With r²SCAN, we obtain for Ta₅GeB₂ (space group #140) a theoretical density of 14.64 g cm⁻³, an energy above the convex hull of competing phases of -45 meV atom⁻¹, a cohesion energy of 7.66 eV/atom and an electronic density of states at the Fermi level N(E_F) of 0.30 per eV per atom.
With r2SCAN+rVV10, we obtain for SnGaCuS₄ (space group #74) a theoretical density of 4.73 g cm⁻³, an energy above the convex hull of competing phases of 36 meV atom⁻¹ and a cohesion energy of 3.87 eV/atom.
Calculations on AlBa₃S₄Cl (space group #62) with r²SCAN yield a theoretical density of 3.99 g cm⁻³, an energy above the convex hull of competing phases of -38 meV atom⁻¹ and a cohesion energy of 4.84 eV/atom.
Calculations on Ga₃Co (space group #136) with r²SCAN yield a theoretical density of 7.28 g cm⁻³, an energy above the convex hull of competing phases of -31 meV atom⁻¹, a cohesion energy of 3.50 eV/atom and an electronic density of states at the Fermi level N(E_F) of 0.20 per eV per atom.